Simulation summary

With DFT-HSE06, we obtain for Cs$_{2}$AuIrCl$_{6}$ (cesium gold iridium chloride) in Fm$\bar{3}$m a formation energy of -1.11 eV/atom.